DFT results

In–Sb bond oxidation in InCl$_2$(H$_2$O)-SbH$_2$ (InSb cluster model) by aqueous Br$_2$ (3 further explicit waters, etchant at 1 mol/L, one-step oxidation) was studied in ωB97M-V/SMD//B3LYP-D4 (remark: this method missed its lab check; rough, as its top isn't a saddle; B3LYP-D4 and ωB97M-V disagree, so the saddle may be misplaced; the metal has fewer neighbors than in many solids, so may react far more easily than its film; the metal may hold too few waters; ωB97M-V's barriers on metals are below measured ones), where its ΔG‡ at 25 °C (maximum rise in G from the reactants or any prior minimum) equals 43.7 kJ mol⁻¹ and its base-10 logarithm of the per-bond Eyring rate in s⁻¹ at 25 °C and an etchant concentration of 1 mol L⁻¹ equals 5.1.

the aqueous cleavage of the Si-Ge bond of SiH2(GeH3)-GeH3 (a cluster model of SiGe) by water (helped by ethylenediamine) (3 further explicit waters, etchant at 1 mol/L, associative path) was studied in LC-ωPBE-D3(BJ)/SMD//B3LYP-D4 (remark: this method missed its lab check; ωB97M-V's barriers for Ge and SiGe are far above those from measured etch rates), where its ΔG‡ at 25 °C (maximum rise in G from the reactants or any prior minimum) equals 73.6 kJ mol⁻¹ and its base-10 logarithm of the per-bond Eyring rate in s⁻¹ at 25 °C and an etchant concentration of 1 mol L⁻¹ equals -0.1.

Within ωB97M-V/C-PCM//B3LYP-D4, the oxidative attack of H$_2$O$_2$ on the Si–Si bond of Si(SiH$_3$)$_2$(OH)–SiH$_3$ (a cluster representing silicon) in water (3 further explicit waters, etchant at 1 mol/L, multistep oxidation) (remark: this method missed its lab check) is found to have a ΔG‡ at 25 °C (maximum rise in G from the reactants or any prior minimum) of 110.0 kJ mol⁻¹ and a base-10 logarithm of the per-bond Eyring rate in s⁻¹ at 25 °C and an etchant concentration of 1 mol L⁻¹ of -6.5.

Within ωB97M-V/C-PCM//B3LYP-D4, the aqueous cleavage of the Si-N bond of SiF3-NHSiH3 (a cluster model of silicon nitride) by water (helped by NH4⁺) (3 further explicit waters, etchant at 1 mol/L, associative path) (remark: this method missed its lab check; ωB97M-V's Si-N barriers are far below those from measured etch rates) is found to have a ΔG‡ at 25 °C (maximum rise in G from the reactants or any prior minimum) of 45.3 kJ mol⁻¹ and a base-10 logarithm of the per-bond Eyring rate in s⁻¹ at 25 °C and an etchant concentration of 1 mol L⁻¹ of 4.9.

the aqueous cleavage of the Si-N bond of Si(NH2)3-NHSiF3 (a cluster model of silicon nitride) by HF (3 further explicit waters, etchant at 1 mol/L, associative path) was studied in PBE0-D3(BJ)/SMD//B3LYP-D4 (remark: this method missed its lab check; probably overstates the barrier, as another protonated group would leave first; ωB97M-V's Si-N barriers are far below those from measured etch rates), where its ΔG‡ at 25 °C (maximum rise in G from the reactants or any prior minimum) equals 87.8 kJ mol⁻¹ and its base-10 logarithm of the per-bond Eyring rate in s⁻¹ at 25 °C and an etchant concentration of 1 mol L⁻¹ equals -2.6.

the cleavage of the Ga–As bond by H$_3$PO$_4$ in water for the Ga(OH)$_2$(H$_2$O)-AsH$_2$ cluster model of GaAs (6 further explicit waters, etchant at 1 mol/L, a path on which the metal first binds the new group) was studied in ωB97M-V/SMD//B3LYP-D4 (remark: this method missed its lab check; the metal has fewer neighbors than in many solids, so may react far more easily than its film; the metal may hold too few waters; ωB97M-V's barriers on metals are below measured ones), where its ΔG‡ at 25 °C (maximum rise in G from the reactants or any prior minimum) equals 81.2 kJ mol⁻¹ and its base-10 logarithm of the per-bond Eyring rate in s⁻¹ at 25 °C and an etchant concentration of 1 mol L⁻¹ equals -1.4.

the Si-N cleavage reaction in the SiN_x wet etch by aqueous HF (model cluster Si(NH$_2$)F$_2$-NH$_2$) (3 further explicit waters, etchant at 1 mol/L, associative path) was studied in LC-ωPBE-D3(BJ)/SMD//B3LYP-D4 (remark: this method missed its lab check; ωB97M-V's Si-N barriers are far below those from measured etch rates), where its ΔG‡ at 25 °C (maximum rise in G from the reactants or any prior minimum) equals 58.3 kJ mol⁻¹ and its base-10 logarithm of the per-bond Eyring rate in s⁻¹ at 25 °C and an etchant concentration of 1 mol L⁻¹ equals 2.6.

Within LC-ωPBE-D3(BJ)/SMD//B3LYP-D4, the aqueous oxidation of the Ge-Si bond of GeH2(SiH3)-SiH3 (a cluster model of SiGe) by H2O2 (3 further explicit waters, etchant at 1 mol/L, an alternative to the lowest path found, one-step oxidation) (remark: this method missed its lab check; ωB97M-V's barriers for Ge and SiGe are far above those from measured etch rates) is found to have a ΔG‡ at 25 °C (maximum rise in G from the reactants or any prior minimum) of 161.7 kJ mol⁻¹.

the aqueous cleavage of the Ge-N bond of Ge(OH)3-NHGeH3 (a cluster model of germanium oxynitride) by HF (3 further explicit waters, etchant at 1 mol/L, associative path) was studied in ωB97M-V/SMD//B3LYP-D4 (remark: this method missed its lab check), where its ΔG‡ at 25 °C (maximum rise in G from the reactants or any prior minimum) equals 41.6 kJ mol⁻¹ and its base-10 logarithm of the per-bond Eyring rate in s⁻¹ at 25 °C and an etchant concentration of 1 mol L⁻¹ equals 5.5.

the aqueous cleavage of the Si-H bond of Si(NH2)3-H (a cluster model of hydrogen-rich nitride or polysilazane) by water (3 further explicit waters, in pure water, an alternative to the lowest path found, associative path) was studied in DLPNO-CCSD(T)/CBS//B3LYP-D4 plus ωB97M-V/SMD solvation (remark: this method missed its lab check), where its ΔG‡ at 25 °C (maximum rise in G from the reactants or any prior minimum) equals 110.0 kJ mol⁻¹.

Ga–As bond scission in Ga(OH)$_2$(H$_2$O)-AsH$_2$, a molecular model of GaAs, via acidic hydrolysis with H$_3$O⁺ in water (3 further explicit waters, etchant at 1 mol/L, hydrolysis) was studied in ωB97M-V/C-PCM//B3LYP-D4 (remark: this method missed its lab check; the metal has fewer neighbors than in many solids, so may react far more easily than its film; the metal may hold too few waters; ωB97M-V's barriers on metals are below measured ones), where its ΔG‡ at 25 °C (maximum rise in G from the reactants or any prior minimum) equals 84.2 kJ mol⁻¹ and its base-10 logarithm of the per-bond Eyring rate in s⁻¹ at 25 °C and an etchant concentration of 1 mol L⁻¹ equals -2.0.

Within ωB97M-V/SMD//B3LYP-D4, the aqueous cleavage of the Si-N bond of Si(OSi(OH)3)(OH)2-NHSiH3 (a cluster model of nitride with silica on it) by water (helped by H3PO4) (3 further explicit waters, etchant at 1 mol/L, associative path) (remark: this method missed its lab check; ωB97M-V's Si-N barriers are far below those from measured etch rates) is found to have a ΔG‡ at 25 °C (maximum rise in G from the reactants or any prior minimum) of 39.1 kJ mol⁻¹, a base-10 logarithm of the per-bond Eyring rate in s⁻¹ at 25 °C and an etchant concentration of 1 mol L⁻¹ of 5.9 and a dilute-limit log k at 25 °C (k = second-order Eyring rate constant per bond in M⁻¹ s⁻¹) of 5.9.

the aqueous cleavage of the Zn-O bond of Zn(OH)(H2O)2-OZn(OH)(H2O)2 (a cluster model of an oxide of In, Ga, Zn or Sn, such as IGZO or ITO) by H2O2 (keeping its O-O bond) (3 further explicit waters, etchant at 1 mol/L, a path on which the metal first binds the new group) was studied in ωB97M-V/SMD//B3LYP-D4 (remark: this method missed its lab check; the metal has fewer neighbors than in many solids, so may react far more easily than its film; the metal may hold too few waters; ωB97M-V's barriers on metals are below measured ones; forms with a further bridge, which can be much lower, were left out), where its ΔG‡ at 25 °C (maximum rise in G from the reactants or any prior minimum) equals 28.2 kJ mol⁻¹ and its base-10 logarithm of the per-bond Eyring rate in s⁻¹ at 25 °C and an etchant concentration of 1 mol L⁻¹ equals 7.8.

the Si(OH)3-NHSi(OH)3 + HF reaction in water (Si–N bond breaking, silicon nitride cluster model) (associative pathway, 3 additional explicit waters, etchant concentration 1 mol/L) was studied in ωB97M-V/C-PCM//B3LYP-D4 (remark: this method missed its lab check; ωB97M-V's Si-N barriers are far below those from measured etch rates), where its ΔG‡ at 25 °C (maximum rise in G from the reactants or any prior minimum) equals 43.2 kJ mol⁻¹ and its base-10 logarithm of the per-bond Eyring rate in s⁻¹ at 25 °C and an etchant concentration of 1 mol L⁻¹ equals 5.2.

Within ωB97M-V/SMD//B3LYP-D4, the aqueous cleavage of the Si-O bond of Si(CH3)(OH)2-OSiH3 (a cluster model of a low-k organosilicate) by HCl (3 further explicit waters, etchant at 1 mol/L, its parts already together, an alternative to the lowest path found, direct path with no adduct) (remark: this method missed its lab check) is found to have a ΔG‡ at 25 °C (maximum rise in G from the reactants or any prior minimum) of 92.0 kJ mol⁻¹.

the aqueous cleavage of the Si-Si bond of Si(SiH3)(PH2)(OH)-SiH3 (a cluster model of silicon with phosphorus) by HF2⁻ (3 further explicit waters, etchant at 1 mol/L, an alternative to the lowest path found, associative path) was studied in LC-ωPBE-D3(BJ)/SMD//B3LYP-D4 (remark: this method missed its lab check), where its ΔG‡ at 25 °C (maximum rise in G from the reactants or any prior minimum) equals 95.9 kJ mol⁻¹.